hybrid DFT (HSE06) run on HfNbIn [I4mm] finished: mean atomic volume = 20.4 Å³ per atom
AM05 run on Hf4NiZn [Cmmm] finished: average DOS within approximately ±0.2 eV of the Fermi level = 0.564 states/eV per atom
DFT-LDA run on Ba2CdCu [R3m] finished: calculated bandgap energy = 0.00 eV
PET-OMat-S (machine-learned potential) run on Pd3PtAu2In6 [Immm] finished: K_0 = 98 GPa
SCAN run on Ta2MoWN4 [Amm2] finished: calculated bandgap energy = 0.00 eV
B3PW91 run on BaSrBi2B2S8 [Cm] finished: calculated bandgap energy = 3.07 eV
DFT (PBEsol) run on BaCaSbF [P4/nmm] finished: mean atomic volume = 28.5 Å³ per atom
rVV10 run on Ca3Zn2P4 [C2/m] (remark: doubtful: it includes the strain energy of another functional's geometry) finished: formation energy per atom = -0.88 eV/atom
PET-OMat-S (machine-learned potential) run on La2PtSe [R-3m] finished: lowest optical phonon frequency at Γ (imaginary shown as negative) = 65.66 cm^-1
DFT-LDA run on Cu4Ni [C2/m] finished: average DOS within approximately ±0.2 eV of the Fermi level = 0.405 states/eV per atom
hybrid DFT (HSE06) run on Ca2Ni3 [P-3m1] finished: calculated bandgap energy = 0.00 eV
MACE-MPA-0 (machine-learned potential) run on HfTa3Pd2Si4 [Cm] finished: G_VRH = 112.4 GPa, Hill-averaged Young's modulus = 291.6 GPa, maximum zone-centre vibrational frequency of the computational cell = 474.7 cm^-1, ΔH_mix relative to Hf2PdSi2 (Immm) and Ta2PdSi2 (Immm) = 7.683 meV/atom, isotropic Poisson ratio (VRH) = 0.297, longitudinal wave speed c_L in a polycrystal = 5.848 km/s
DFT (r2SCAN) run on Al4NP2As [Pmm2], +1% uniaxial strain along [001] finished: distance from As to its farthest first-shell neighbor = 2.396 Å
PET-OMAD-S (machine-learned potential) run on CaTaP2 [R-3m] (remark: without LO-TO splitting) finished: maximum zone-center phonon frequency (no LO-TO splitting) = 359 cm^-1
DFT (PBEsol) run on cubic Ca2Sn [Fm-3m] finished: calculated bandgap energy = 0.61 eV [experiment: Ca2Sn (Pnma): band gap 0.9 eV (298 K)]
DFT-LDA run on Li2O [Pnma] (remark: doubtful: it includes the strain energy of another functional's geometry) finished: relative energy E_rel (reference: Fm-3m structure) = 78.07 meV/atom
PET-OMat-S+D3(BJ) (machine-learned potential) run on Mg2NBr [R-3m] finished: mean atomic volume = 14.9 Å³ per atom
revTPSS run on MnCuAl2 [P4/mmm] finished: formation energy per atom = -0.26 eV/atom
r²SCAN+SOC run on WTiC2 [P-6] finished: mean atomic volume = 11.2 Å³ per atom
DFT (r2SCAN) run on Cu3Al [Imm2], on the lattice of Ag3Al (remark: without LO-TO splitting) finished: maximum zone-center phonon frequency (no LO-TO splitting) = 128 cm^-1
DFT (r2SCAN) run on RbNa3Te2 [P-3m1], on the lattice of RbAg3Te2 finished: mean NN distance = 2.972 Å, average nearest-neighbor distance at the 6-coordinate Na site = 2.915 Å
DFT (PBEsol) run on ScGe2TaO6 [Amm2] finished: calculated smallest direct gap = 3.085 eV
DFT (r2SCAN) run on Hf2BiN [P63/mmc] (remark: without LO-TO splitting) finished: maximum zone-center phonon frequency (no LO-TO splitting) = 459 cm^-1
PET-OMat-S (machine-learned potential) run on Heusler MnCo2Si, +1% biaxial strain in the (001) plane, other dimensions held (remark: without LO-TO splitting) finished: maximum zone-center phonon frequency (no LO-TO splitting) = 292 cm^-1
DFT (r2SCAN) run on CdCN2 [R-3m] finished: maximum zone-centre vibrational frequency of the computational cell = 2076 cm^-1
DFT-LDA run on RbKMgH4 [I4mm], at 20 GPa finished: calculated bandgap energy = 3.31 eV
PET-OMat-S (machine-learned potential) run on MnSiO3 [R-3] finished: lowest optical phonon frequency at Γ (imaginary shown as negative) = 163.1 cm^-1
PET-OMat-S+D3(BJ) (machine-learned potential) run on SiP [P-3m1], -1% biaxial strain in the (0001) plane finished: lattice thermal conductivity at 300 K, averaged over x, y and z = 64.28 W m-1 K-1, basal-plane (⊥ c) lattice thermal conductivity at T = 300 K = 93.06 W m-1 K-1, c-axis phonon thermal conductivity κ_ph at T = 300 K = 6.727 W m-1 K-1, κ_l,avg (300 K, no isotope scattering) = 66.05 W m-1 K-1
HSE06+BSE run on Mg3CdO4 [Imm2], on the lattice of Mg3ZnO4 finished: E_B of the lowest-lying direct exciton = 0.524 eV, index of refraction at 589 nm (excitons included) = 1.869
EAM (force field) run on tetra-auricupride (AuCu), +1% uniaxial strain along [100] (remark: without LO-TO splitting) finished: maximum zone-center phonon frequency (no LO-TO splitting) = 214 cm^-1
DFT (PBEsol) run on ZrTaPt [P4/nmm] finished: formation energy per atom = -0.47 eV/atom
DFT (PBEsol) run on TiSi3C4 [P3m1] finished: calculated smallest direct gap = 1.331 eV